Simulation summary

Crystal, Space group, System, Theory, Remark, Substitution energy E_sub [eV]
Ca2IrRhGe4, Amm2, "Bi substituting for Ge (next to 1 Ge, 2 Ir and 1 Rh), 1 in 16", GGA-PBEsol, -, 0.76
CoPtNiAl3, P4/mmm, "Li substituting for Ni, 1 in 8", r2SCAN+rVV10, -, 1.05
hexagonal Ta2Nb2MoP5, "P-6m2, #187", "hafnium at the tantalum position, 1 of 6 replaced", r2SCAN+SOC, -, -0.49
cubic Hf3Zn3N, "Fd-3m, #227", "antimony at the hafnium position, 1 of 12 replaced", r²SCAN, -, 2.88
Ca2InGaN2, P4mm, "Yb substituting for Ca (site 1 of 2), 1 in 8", optB86b-vdW, doubtful: it includes the strain energy of another functional's geometry, -0.45
orthorhombic Ba4Mg3, "Cmmm, #65", "aluminum at the magnesium position, 1 of 12 replaced", PET-OMAD-S (machine-learned potential), -, 0.14
scheelite-type barium tungsten oxide, -, "iridium at the tungsten position, 1 of 4 replaced", mBEEF, doubtful: it includes the strain energy of another functional's geometry, 8.54
6R-tantalum disulphide, -, "nickel at the tantalum position (site 2 of 2), 1 of 8 replaced", r2SCAN+D3(BJ), -, 3.40
Bi4As2Se3, P-3m1, "Si substituting for As, 1 in 8", rev-vdW-DF2, doubtful, 1.25
Zr3TiS8, -, "phosphorus at the sulfur position (next to 1 Ti and 2 Zr) in a sheet, 1 of 24 replaced", LDA, doubtful: it includes the strain energy of another functional's geometry, 2.62
trigonal Pt2AuTe3, "P-3m1, #164", "sulfur at the tellurium position, 1 of 18 replaced", PET-OMat-S (machine-learned potential), -, 0.09
monoclinic Rb2Ag2ZrS2Se2, "C2, #5", "titanium at the zirconium position, 1 of 4 replaced", r2SCAN+SOC, doubtful: it includes the strain energy of another functional's geometry, 0.44
triclinic CdHg5Te6, "P1, #1", "copper at the mercury position (site 3 of 5), 1 of 10 replaced", r2SCAN+D3(BJ)-ATM, -, 0.51
rhombohedral Sc7Cl12, "R-3, #148", "aluminum at the scandium position (6-fold site), 1 of 14 replaced", vdW-DF-cx, -, 3.23
tetragonal CaCo2BP, "I4mm, #107", "iron at the cobalt position, 1 of 10 replaced", SevenNet-0 (machine-learned potential), -, 0.17
tetragonal zircon bismuth vanadium tetraoxide, -, "indium at the bismuth position, 1 of 8 replaced", r2SCAN+SOC, -, -0.93
TiS3, P21/m, "Co substituting for Ti, 1 in 8", r²SCAN, doubtful: it includes the strain energy of another functional's geometry, 4.82
NaCl-type indium monoarsenide, -, "germanium at the indium position, 1 of 16 replaced", PET-OMAD-S (machine-learned potential), -, 0.35
hexagonal BaPd2Al9, "P6/mmm, #191", "platinum at the palladium position, 1 of 4 replaced", HSE, doubtful: it includes the strain energy of another functional's geometry, -0.72
orthorhombic nickel monosilicide, "Pmmn, #59", "gallium at the silicon position, 1 of 16 replaced", SevenNet-0 (machine-learned potential), doubtful: it relaxed to a cell whose proportions differ from the given one's by over 8%, 0.31
tetragonal Ba4P2S, "I41/amd, #141", "nitrogen at the phosphorus position, 1 of 8 replaced", GGA-PBEsol, -, 1.56
trigonal Zr2SnPtSe8, "P3m1, #156", "arsenic at the selenium position (site 3 of 8), 1 of 32 replaced", r2SCAN+D3(BJ), -, 2.05
AuCu2InSn4, P-3m1, "Pd substituting for Cu, 1 in 8", r²SCAN, -, -1.15
RbMo3S3, P63/m, "Cs substituting for Rb, 1 in 4", r²SCAN, -, -0.08